DFT results

Calculations on H$_{2}$O(ads) → OH(ads) + H(ads) on Ir(211) at a F precoverage of 14.6 nm⁻² (1.09 nm² of surface per periodic cell) with r2SCAN+rVV10//rev-vdW-DF2 (remark: the same calculation in rev-vdW-DF2 missed its lab check on clean surfaces' barriers; the layer rearranges into a lower form than its reference; the layer rearranges into a higher form than its reference, and a lower one may exist; the layer has a lower arrangement that the search missed; the barrier may be too high, as the path starts above the reactants' lowest state) yield a reverse activation barrier from the separately adsorbed products of 0.84 eV.